First-principles data

* Y$_{4}$Zr$_{4}$N$_{7}$ [P2/m]: r²SCAN density ρ 6.39 g/cm^3, energy above the lowest-energy combination of other phases 38 meV atom⁻¹, atomisation energy per atom 6.67 eV atom⁻¹, density of states at the Fermi level 0.32 per eV per atom
* NaMg$_{16}$Zn$_{15}$Te$_{31}$F [Cm]: HSEsol density ρ 4.56 g/cm^3
* LuMnVO$_{4}$ [P4$_{1}$22]: r²SCAN density ρ 6.72 g/cm^3, energy above the lowest-energy combination of other phases 51 meV atom⁻¹, atomisation energy per atom 6.21 eV atom⁻¹
* MnCoPtSn [P4$_{2}$/mmc]: r²SCAN density ρ 11.71 g/cm^3, energy above the lowest-energy combination of other phases 62 meV atom⁻¹, atomisation energy per atom 4.58 eV atom⁻¹, density of states at the Fermi level 0.28 per eV per atom